Calculated properties

4H-SiC, substitutional Ir impurity at the C site (IrC), 4H structure, k site of the C sublattice, defect charge +1, phonon-carrier scattering excluded, isotropic average by r²SCAN + T-matrix and Boltzmann transport (remark: this method missed its lab check on dopants that give free carriers; the defect's scattering is probably a little low) → threshold defect concentration (lowering the lattice thermal conductivity at 300 K by 10%) 2e+18 cm⁻³, threshold defect concentration (lowering the lattice thermal conductivity at 300 K by 50%) 3.6e+19 cm⁻³